HSEsol run on WMoGe2Si2 in Amm2 finished: computed energy band gap = 0.00 eV
DFT (LDA) run on Sc₂Rh₆B in Fm-3m finished: density of states within about 0.2 eV of the Fermi energy = 0.589 states/eV per atom
PET-OMat-S (machine-learned potential) run on TiPdGe in P-62m, -1% uniaxial strain parallel to [11-20] finished: lowest zone-centre optic mode frequency (negative when imaginary) = 70.08 cm-1
DFT-HSE06 run on W2Nb2Si7Ge in I4mm finished: ΔE_f = -0.40 eV per atom
DFT-r2SCAN run on Na₂PtO₂ in P-3m1, in the Na₂NiO₂ lattice finished: density of states within about 0.2 eV of the Fermi energy = 0.892 states/eV per atom
DFT-PBEsol run on Sr₂CN₂BrI in Cm, in the Ba₂CN₂BrI lattice finished: lowest zone-centre optic mode frequency (negative when imaginary) = 49.78 cm-1, relative permittivity ε_r (electronic contribution, averaged over directions) = 3.361, zero-frequency electronic refractive index (directional average) = 1.833
AM05 run on Sc₂TiPtN in P4/mmm finished: density of states within about 0.2 eV of the Fermi energy = 0.877 states/eV per atom
DFT-HSE06 run on Rb₂Ca₂SbBi in P4mm, +3% uniaxial strain parallel to [100] finished: computed minimum direct energy gap = 1.753 eV